DFT results

We ran the Bethe-Salpeter equation (on r2SCAN's bands) on FeOCl-type HfNCl and found that its Bethe-Salpeter binding energy E$_b$ of the first singlet exciton is 0.374 eV and its energy of the first bright exciton relative to the lowest singlet exciton is 0.000 meV.

We ran Boltzmann equation in PET-MAD (on a structure that the potential relaxed and DFT didn't) on Ge3Si [I-42d] (temperature: 300) and found that its phonon mean free path at which the normalized cumulative κ$_L$ reaches 0.5 (BTE with an MLFF, T = 300 K) is 502.5 nm.

When the potassium yttrium oxide KYO$_2$ [Fd-3m] is calculated with r²SCAN, the mean atomic volume is 15.7 Å³ per atom.

We ran PBEsol, quasi-harmonic to first order on V3PN [Cmcm] and found that its PBEsol coefficient of linear thermal expansion (CLTE) at 300 K, averaged over the three axes is 8.8 ppm/K, its average linear thermal expansion coefficient from 300 to 1000 K calculated with PBEsol is 10.2 ppm/K, its PBEsol Grüneisen parameter γ at 300 K is 1.98 and its isochoric thermal pressure coefficient at 300 K calculated with the PBEsol functional is 6.25 MPa/K.